- ordered Hg0.4Zn0.6S0.4Te0.6 (Imm2, #44): PBEsol mean atomic volume 27 Å³/atom
- ordered In0.8Ga0.2As0.2Sb0.8 (Imm2, #44), +2.4% biaxial strain in the (001) plane: optPBE-vdW E_strain 6.277 meV per atom, average in-plane normal stress (+ tensile, − compressive) 1.211 GPa